First-principles data

compound, space group, functional, result
LaPtCuSn2, I-4m2, r²SCAN, interband ε2 at 3 eV 11; interband ε2 at 5 eV 9.2
cubic Ti2MoZn, Fm-3m, r²SCAN, free-carrier plasma frequency 4.29 eV; rms electron group velocity at EF 3.19 ×10⁵ m/s; resistivity–mean free path product (ρλ) 9.30 ×10⁻¹⁶ Ω m²
rhombohedral V2PdC, R-3m, r²SCAN, electric field gradient Vzz at V 1.49 ×10²¹ V/m²; V quadrupolar asymmetry parameter ηQ 0.00; magnitude of the V quadrupole coupling constant 1.87 MHz; highest V NQR frequency 0.401 MHz; electric field gradient Vzz at Pd 4.34 ×10²¹ V/m²; Pd quadrupolar asymmetry parameter ηQ 0.00
rhombohedral Na2RuTeO6, R3, r²SCAN, effective density of states for holes at room temperature 3.4e+20 per cm³; energy offset ΔE to the next same-spin valence band 2.32 eV; energy separation between the spin-up and spin-down valence-band maxima 0.67 eV
monoclinic CsH2Br3, C2/c, r²SCAN+rVV10, elastic stiffness constant C11 26.1 GPa; elastic stiffness constant C12 13.5 GPa; elastic stiffness constant C13 5.2 GPa; elastic stiffness constant C22 17.8 GPa; elastic stiffness constant C23 6.6 GPa; elastic stiffness constant C33 17.8 GPa
orthorhombic Cs2MnZrS4, Fddd, r²SCAN+rVV10, calculated direct band gap 2.13 eV
tetragonal VPd9Zn2, P4/mmm, r²SCAN, free-carrier plasma frequency 3.35 eV; rms electron group velocity at EF 2.76 ×10⁵ m/s; resistivity–mean free path product (ρλ) 14.1 ×10⁻¹⁶ Ω m²; lowest plasma frequency ωp 1.99 eV; highest plasma frequency ωp in any direction 3.85 eV; ρλ product along the best axis 11.1 ×10⁻¹⁶ Ω m²
Pr2Ni3Ge5, Ibam, r²SCAN, electronic density of states at the Fermi level N(EF) 0.30 per eV per atom
rhombohedral CaLa2Rh9, R-3m, r²SCAN, electric field gradient Vzz at Ca 2.98 ×10²¹ V/m²; Ca quadrupolar asymmetry parameter ηQ 0.00; magnitude of the Ca quadrupole coupling constant 2.94 MHz; highest Ca NQR frequency 0.631 MHz; electric field gradient Vzz at La 0.56 ×10²¹ V/m²; La quadrupolar asymmetry parameter ηQ 0.00
Ba2Sn2Sb2P, C2/m, r²SCAN+rVV10, bare conduction-electron plasma energy Ep 2.17 eV; smallest eigenvalue of the unscreened plasma frequency tensor 1.51 eV; energy of the lowest plasmon mode 11.44 eV; solar absorptance of an opaque sample 57 %; visible light transmittance of a 10 nm film 31 %; hyperbolic spectral bandwidth Δ(ħω) 0.00 eV
MgZn2Ga7, Cmmm, r²SCAN, cell volume per atom 19 Å³/atom
C9H10BrNO, Cc, r²SCAN+rVV10, electric field gradient Vzz at O 15.9 ×10²¹ V/m²; O quadrupolar asymmetry parameter ηQ 0.92; magnitude of the O quadrupole coupling constant 9.82 MHz; highest O NQR frequency 2.63 MHz; electric field gradient Vzz at N -8.06 ×10²¹ V/m²; N quadrupolar asymmetry parameter ηQ 0.24